At the PBEsol level, cubic HfAuCu4 (F-43m, No. 216) (4 GPa) shows a softest optical mode frequency at q = 0 (negative if unstable) of 109.4 cm⁻¹.